Simulation summary

Task: estimate the DFT (r2SCAN) result for tetragonal InCu2Zr2 [P42/mnm].
Answer: n(In 5p) per atom summed over filled states 2.6 and band center ε_5p − E_F of occupied In states -2.68 eV

Q: What does r2SCAN+rVV10 give for MgAgBi [F-43m] (remark: metallic, and in good metals electrons carry most of the heat)?
A: The K/μ is 3.25, the longitudinal elastic wave velocity (v_l) is 3.33 km/s, the transverse speed of sound is 1.55 km/s, the Debye-averaged speed of sound is 1.75 km/s, the Debye temperature θ_D is 180 K and the κ_min is 0.43 W/mK.

Q: What does r2SCAN + spin-orbit coupling give for monoclinic Zn3MgS4 [Pm]?
A: The split-off energy Δ_so is 0.060 eV, the SOC-induced valence-band spin splitting is 0.00 meV and the spin-splitting energy ΔE (CB) is 0.00 meV.

Q: What does DFT (r2SCAN) give for tetragonal SnZn2AuSr [I4mm]?
A: The imaginary part of the dielectric constant due to interband transitions at 3 eV is 12 and the imaginary part of the dielectric constant due to interband transitions at 5 eV is 4.9.

Task: estimate the DFT (r2SCAN) result for monoclinic InNaF3 [C2/m].
Answer: In–F nearest-neighbor distance 2.07 Å and Na–F nearest-neighbor distance 2.21 Å

Q: What does DFT (r2SCAN) give for orthorhombic SnInAgY [Pmmm]?
A: The n(In 5p) per atom summed over filled states is 2.1, the band center ε_5p − E_F of occupied In states is -3.06 eV, the n(Sn 5s) per atom summed over filled states is 1.4, the band center ε_5s − E_F of occupied Sn states is -7.50 eV, the n(Sn 5p) per atom summed over filled states is 2.8 and the band center ε_5p − E_F of occupied Sn states is -2.85 eV.

Q: What does r2SCAN+U give for monoclinic Mn2P5O16 [P2/c]?
A: The K/μ is 1.27, the longitudinal elastic wave velocity (v_l) is 5.97 km/s, the transverse speed of sound is 3.70 km/s, the Debye-averaged speed of sound is 4.08 km/s, the Debye temperature θ_D is 513 K and the κ_min is 1.3 W/mK.

Q: What does DFT (r2SCAN) give for rhombohedral CrK3O3F3 [R3]?
A: The electron DOS effective mass is 4.5 mₑ, the effective density of states for electrons at T = 300 K is 2.4e+20 cm^-3, the energy separation between the two lowest conduction bands is 0.11 eV, the effective hole mass for density of states calculations is 37 mₑ, the effective density of states for holes at T = 300 K is 5.7e+21 cm^-3 and the valence-band separation E_v1 − E_v2 is 0.14 eV.

Q: What does DFT (r2SCAN) give for tetragonal AgCa12Sr3 [P4/mmm]?
A: The V/N is 42.7 Å³ per atom.

Q: What does DFT (r2SCAN) give for monoclinic MnMg4Se5 [C2/m]?
A: The V/N is 20.4 Å³ per atom.

Q: What does DFT (r2SCAN) give for hexagonal Nb5Ge3B [P63/mcm]?
A: The n(Nb 4d) per atom summed over filled states is 4.3, the band center ε_4d − E_F of occupied Nb states is -2.95 eV, the n(Ge 4s) per atom summed over filled states is 1.2, the band center ε_4s − E_F of occupied Ge states is -9.77 eV, the n(Ge 4p) per atom summed over filled states is 2.8 and the band center ε_4p − E_F of occupied Ge states is -3.85 eV.

Q: What does r2SCAN+rVV10 give for orthorhombic Ac2NCl3 [Ibam]?
A: The computed SOC-corrected minimum direct gap is 3.54 eV.

Q: What does DFT (r2SCAN) give for monoclinic LiNaGe2F6 [C2/c]?
A: The V/N is 15.8 Å³ per atom.

In the lab, KI (Pm-3m) shows a bulk modulus of 10.1 GPa (CsCl structure, high-pressure phase, equation-of-state fit extrapolated to zero pressure, high-pressure X-ray diffraction). In the lab, KI (NaCl structure, Fm-3m) shows a pressure slope of the gap of 171 meV/GPa (from exciton energy shift).
Q: What does r2SCAN+rVV10 give for cubic potassium iodide (KI) [Pm-3m]?
A: The bandgap pressure coefficient α_P is 188 meV/GPa, the computed V(dE_g/dV) is -3.11 eV, the computed volume deformation potential of the minimum direct band gap is 1.06 eV and the modulus of hydrostatic compression is 16.5 GPa.

Task: estimate the r2SCAN+rVV10 result for tetragonal La5TlTe4 [I4/m].
Answer: avg. Im ε_inter for λ from 800 to 2500 nm 15

Task: estimate the DFT (r2SCAN) result for hexagonal La3Ge5 [P-62c].
Answer: imaginary part of the dielectric constant due to interband transitions at 3 eV 13 and imaginary part of the dielectric constant due to interband transitions at 5 eV 9.0

Q: What does DFT (r2SCAN) give for SrPd6Sn4 [P-6m2]?
A: The bare Drude plasma energy is 3.71 eV, the minimum Drude plasma frequency over polarization directions is 3.28 eV, the lowest plasmon energy ħω_pl is 12.77 eV, the plasmonic FOM (−Re ε/Im ε) at 633 nm is 0.19, the α_s (opaque sample) is 38 % and the luminous transmittance of a 10 nm thick film is 30 %.

Q: What does hybrid DFT (HSE06) give for hexagonal niobium(IV) sulfide (NbS2) [P-6m2]?
A: The largest absolute integrated magnetization in any Nb atomic sphere is 0.54 μ_B.

Task: estimate the r2SCAN+U+rVV10 result for triclinic FeTeCl7 [P1].
Answer: Weiss constant θ -12 K

Q: What does DFT (r2SCAN) give for tetragonal Ga2ZnRh4Sc [P4/mmm]?
A: The principal component of the electric field gradient at the zinc site is 0.16 ×10²¹ V/m², the EFG asymmetry (Zn) is 0.00, the magnitude of the Zn quadrupole coupling constant is 0.480 MHz and the highest zero-field quadrupole resonance frequency of the Zn nuclei is 0.144 MHz.

Task: estimate the r2SCAN+rVV10 result for hexagonal Au3La2As3 [P63/mcm].
Answer: D(E_F) with spin-orbit interaction 0.05 per eV per atom

Q: What does DFT (r2SCAN) give for Mg4RhPd [P4/mmm]?
A: The spectral extent of optical hyperbolicity is 0.00 eV and the avg. Im ε_inter for λ from 800 to 2500 nm is 26.

Task: estimate the DFT (r2SCAN) result for orthorhombic MoScSi [Pnma].
Answer: mean atoms-in-molecules (AIM) charge on Sc 1.51 e, mean atoms-in-molecules (AIM) charge on Mo -0.19 e and mean atoms-in-molecules (AIM) charge on Si -1.31 e

Q: What does DFT (r2SCAN) give for tetragonal GaMnRh2 [P4/mmm]?
A: The max. atomic-sphere spin moment m_s is 3.90 μ_B.